Calculated properties

HSE06 predicts that In2B3Sb5 (R3m) has a calculated energy band gap of 0.0 eV.
HSE06 predicts that Au2In3Ag (P-4m2) has a density of electronic states g(E) within roughly 0.2 eV on either side of the Fermi level of 0.319 states/eV per atom.
HSE06 predicts that stannite Cu2MnSnSe4 (I-42m) (under biaxial strain of +2% in the (001) plane) (remark: doubtful) has a calculated energy band gap of 0.7 eV. In the lab, unstrained Cu2MnSnSe4 (kesterite, I-4) shows a band gap of 0.88 eV (direct).
BEEF-vdW predicts that Ta2MoIr (P4/mmm) has a volume of 17 Å3/atom.
HSE06 gives TiGe2 (P6222) a lowest zone-centre optic mode frequency (negative when imaginary) of 106.8 cm-1.
EAM (force field) predicts that AlPtCu4 (F-43m) has a volume of 13 Å3/atom.
PBEsol gives Pb2Ge3 (R-3m) (on the lattice of Sn2Ge3) a density of electronic states g(E) within roughly 0.2 eV on either side of the Fermi level of 0.218 states/eV per atom.
DD-RSH-CAM+SOC gives CaAs2O6 (C2/m) a calculated energy band gap of 7.3 eV.